DFT results

crystal & space group & theory & average volume per atom [Å^3/atom] \\
\hline
Li$_2$LaAs$_2$ & I4/mmm & DFT-PBE & 19.9 \\
Y$_3$Bi$_4$O$_8$Cl$_5$ & P4mm & r2SCAN+rVV10 & 17.3 \\